Calculated properties

According to r2SCAN meta-GGA, the (110) surface of TiPtAu in P4/nmm has a surface energy γ of 1.5 J/m^2. At the r2SCAN+rVV10 level, the (210) facet of cubic SnPtMgLi in No. 216 shows a surface energy γ of 1.2 J/m^2. According to r2SCAN+rVV10, the (111) surface of LuIrBi in F-43m has a surface energy γ of 1.3 J/m^2. According to r2SCAN meta-GGA, the (211) facet of cubic Re3P7 in No. 229 has a surface energy γ of 0.9 J/m^2. At the r2SCAN meta-GGA level, the (101) surface of CeRhGe in Pnma shows a surface energy γ of 0.9 J/m^2. At the DFT (PBE) level, the (001) surface of La2Bi in I4/mmm shows a surface energy γ of 0.5 J/m^2. At the r2SCAN+rVV10 level, the (001) surface of KCaP in P4/nmm shows a surface energy γ of 0.3 J/m^2. At the r2SCAN+rVV10 level, the (01-12) facet of trigonal SnAlBaH in No. 156 (remark: may be polar) shows a surface energy γ of 0.9 J/m^2. At the DFT (PBE) level, the (001) facet of tetragonal La3CsSbTe in No. 139 shows a surface energy γ of 0.1 J/m^2. According to r2SCAN meta-GGA, the (0001) facet of trigonal Cu13Sc2Ba2 in No. 156 has a surface energy γ of 0.2 J/m^2. At the r2SCAN meta-GGA level, the (10-12) surface of BaSrCu4 in P6/mmm shows a surface energy γ of 0.6 J/m^2. At the DFT (PBE) level, the (011) facet of orthorhombic AlPd2Sr2 in No. 71 shows a surface energy γ of 0.6 J/m^2.